DFT results

MoTeSe in P6₃mc, No. 186 by HSE06+D3 → net moment 0.00 μB/atom
potassium lithium copper fluoride KLiCuF₅ in Amm2, No. 38 by r2SCAN meta-GGA → net moment 0.00 μB/atom